Simulation summary

Calculations on Rb substituting for Ba in BaSr3Pd (Pm-3m) (1 in 8) with r2SCAN meta-GGA yield a unit-cell parameter a of 6.163 Å, an average bond length at the dopant site (12 nearest neighbors) of 4.387 Å and a volume change per atom of 0.447 %. Calculations on IrZnIn2(0001) surface (P63/mmc, no. 194) (8.6-Å-thick slab) with HSE12 (remark: doubtful: it includes the strain energy of another functional's geometry) yield a surface energy per unit area of 1.11 J m⁻². With HSE06 hybrid DFT, we obtain for SrLaAuSTe2(010) surface (Cmcm, no. 63) (7.2-Å-thick slab) a calculated Eg (direct) of 1.629 eV. Calculations on As substituting for N in Hf2ZrAgN (P2/m) (1 in 6) with r²SCAN+SOC yield an electronic DOS in a window of about ±0.4 eV centered on the Fermi energy of 0.515 states/eV per atom.